Calculations on InGa2N2Sb in Cm with r2SCAN+rVV10+SOC (remark: doubtful) yield a density of states within about 0.4 eV of the Fermi level of 0.155 states/eV per atom.

With r2SCAN meta-GGA, we obtain for Sn2PbSi in I-42d a density of states within about 0.4 eV of the Fermi level of 0.084 states/eV per atom and a highest zone-centre vibration of the computed cell of 324.3 cm⁻¹.

Calculations on Ti8FeRuPd2 in I4/mmm with DFT-LDA yield a density of states within about 0.4 eV of the Fermi level of 0.893 states/eV per atom.

With BEEF-vdW, we obtain for tetragonal AgAuCuSbSe4 in I-4 a density of states within about 0.4 eV of the Fermi level of 0.497 states/eV per atom and an energy of mixing from Ag2CuSbSe4 and Au2CuSbSe4 in the I-42m structure of 1.054 meV/atom.

Calculations on monoclinic Ta5Ti3C4 in Cm with DFT (PBEsol) yield a density of states within about 0.4 eV of the Fermi level of 0.639 states/eV per atom and a highest zone-centre vibration of the computed cell of 722.6 cm⁻¹.

Calculations on rhombohedral germanium in R-3m with MS0 (remark: doubtful) yield a density of states within about 0.4 eV of the Fermi level of 0.536 states/eV per atom.

With HSE06 hybrid DFT, we obtain for monoclinic Sc6Sn2SiTe3 in C2/m (at 1 GPa) a density of states within about 0.4 eV of the Fermi level of 0.166 states/eV per atom.

Calculations on tetragonal germanium monophosphide with mBEEF yield a density of states within about 0.4 eV of the Fermi level of 0.198 states/eV per atom.

With DFT (PBEsol), we obtain for YHfSb in I4/mmm a density of states within about 0.4 eV of the Fermi level of 0.911 states/eV per atom and a highest zone-centre vibration of the computed cell of 186.9 cm⁻¹.

With r2SCAN meta-GGA, we obtain for AlB2-type BaGa2 a density of states within about 0.4 eV of the Fermi level of 0.528 states/eV per atom, a Drude plasma energy (mean over directions) of 2.965 eV, a Drude plasma energy (in the basal plane) of 3.423 eV, a Drude plasma energy (along c) of 1.716 eV, a resistivity times mean free path, ρλ (mean over directions) of 25.54 10⁻¹⁶ Ω m² and a resistivity times mean free path, ρλ (in the basal plane) of 19.46 10⁻¹⁶ Ω m².

Calculations on hexagonal Nb2Cu3Ag in P-6m2 with r2SCAN meta-GGA yield a density of states within about 0.4 eV of the Fermi level of 0.355 states/eV per atom, a highest zone-centre vibration of the computed cell of 262.5 cm⁻¹ and an energy of mixing from NbCu2 and NbAg2 in the P6/mmm structure of 42.95 meV/atom.

Calculations on monoclinic ordered HfTa0.5Nb0.5Si0.75Ge0.25 in C2 with r2SCAN meta-GGA yield a density of states within about 0.4 eV of the Fermi level of 0.448 states/eV per atom, a highest zone-centre vibration of the computed cell of 366.9 cm⁻¹ and an energy of mixing from Hf2TaNbGe2 and Hf2TaNbSi2 in the Immm structure of -0.323 meV/atom.

Calculations on orthorhombic V3PdCu in Fmm2 with HSE06 hybrid DFT yield a density of states within about 0.4 eV of the Fermi level of 0.598 states/eV per atom.

With HSE06 hybrid DFT, we obtain for Pd6CuNiZn4 in I4/mmm (remark: doubtful: a missing or small moment may come from starting with too little spin, or none) a density of states within about 0.4 eV of the Fermi level of 0.275 states/eV per atom and an energy of mixing from Pd3CuZn2 and Pd3NiZn2 in the P4/mmm structure of 61.66 meV/atom.

With DFT (PBEsol), we obtain for monoclinic Mg2CdSc6In3 in C2/m ((100) in-plane biaxial strain of +1.2%) a density of states within about 0.4 eV of the Fermi level of 0.891 states/eV per atom, an energy relative to the unstrained cell of 1.949 meV/atom and a mean in-plane stress, positive in tension of 1.002 GPa.

With r2SCAN-L, we obtain for W3S8O in Cmmm a density of states within about 0.4 eV of the Fermi level of 0.506 states/eV per atom.

Calculations on Pt3Pd3Ag3InGa2 in Cmm2 with r2SCAN meta-GGA yield a density of states within about 0.4 eV of the Fermi level of 0.275 states/eV per atom, a shear modulus (Hill average) of 45.82 GPa, a Young's modulus (Hill average) of 125.0 GPa, a highest zone-centre vibration of the computed cell of 211.9 cm⁻¹, an energy of mixing from PtPdAgGa and PtPdAgIn in the P4mm structure of 21.23 meV/atom and a Poisson's ratio (Hill average) of 0.364.

With r2SCAN meta-GGA, we obtain for orthorhombic HfZr2Ti3Nb3Ga3 in Cmm2 a density of states within about 0.4 eV of the Fermi level of 1.026 states/eV per atom, a highest zone-centre vibration of the computed cell of 242.2 cm⁻¹ and an energy of mixing from HfTiNbGa and ZrTiNbGa in the P4mm structure of 0.324 meV/atom.

Calculations on orthorhombic Hf3WO8 in Immm with r2SCAN meta-GGA yield a density of states within about 0.4 eV of the Fermi level of 0.507 states/eV per atom.

With r2SCAN meta-GGA, we obtain for tetragonal La5YAu4Ag2 in I4mm a density of states within about 0.4 eV of the Fermi level of 0.844 states/eV per atom.

Calculations on monoclinic Ta5Mo in P2/m with HSE06 hybrid DFT yield a density of states within about 0.4 eV of the Fermi level of 0.894 states/eV per atom.

With HSE06 hybrid DFT, we obtain for orthorhombic TaNbNi in Cmmm a density of states within about 0.4 eV of the Fermi level of 0.649 states/eV per atom, a highest zone-centre vibration of the computed cell of 246.2 cm⁻¹ and an energy of mixing from Ta2Ni and Nb2Ni in the Fmmm structure of -1.344 meV/atom.

Calculations on TiMo3S4Te4 in P3m1 (-1% uniaxial strain along [11-20]) with HSE06+D3(BJ) yield a density of states within about 0.4 eV of the Fermi level of 0.181 states/eV per atom, an energy relative to the unstrained cell of 0.593 meV/atom and a uniaxial stress, positive in tension of -1.201 GPa.

With r2SCAN meta-GGA, we obtain for HfTi5C6 in P-3m1 a density of states within about 0.4 eV of the Fermi level of 0.138 states/eV per atom.

Calculations on monoclinic ordered Ga1.5Al0.5Se0.5Te0.5S2 in Cm with DFT (PBEsol) yield a density of states within about 0.4 eV of the Fermi level of 0.098 states/eV per atom and an energy of mixing from Ga3AlSeTe5 and Ga3AlSeS5 in the Cm structure of 31.84 meV/atom.

Calculations on MgScPdZn in Imm2 with DFT (PBEsol) yield a density of states within about 0.4 eV of the Fermi level of 0.581 states/eV per atom and an energy of mixing from Sc2PdZn and Mg2PdZn in the Fm-3m structure of -36.16 meV/atom.

With DFT-LDA, we obtain for trigonal YTi2Al9 in P-3m1 a density of states within about 0.4 eV of the Fermi level of 0.462 states/eV per atom and an energy of mixing from YAl3 and TiAl3 in the Pm-3m structure of 25.02 meV/atom.

With DFT-LDA, we obtain for MoRuRhSi in I4/mmm a density of states within about 0.4 eV of the Fermi level of 0.439 states/eV per atom.

With r2SCAN meta-GGA, we obtain for HfWTiN3 in P-3m1 (on the lattice of HfZrTiN3) a density of states within about 0.4 eV of the Fermi level of 0.494 states/eV per atom.

Calculations on tetragonal Ca2NiIn in P4/mmm with HSE06 hybrid DFT yield a density of states within about 0.4 eV of the Fermi level of 0.485 states/eV per atom and a highest zone-centre vibration of the computed cell of 206.4 cm⁻¹.

With r2SCAN meta-GGA, we obtain for CrTiHfN3 in Imm2 a density of states within about 0.4 eV of the Fermi level of 0.329 states/eV per atom, a spin polarisation near the Fermi level of -16.68 % and a largest spin moment on one atom of 2.552 μB.

Calculations on trigonal CSi3 in P3m1 with GAM yield a density of states within about 0.4 eV of the Fermi level of 0.138 states/eV per atom.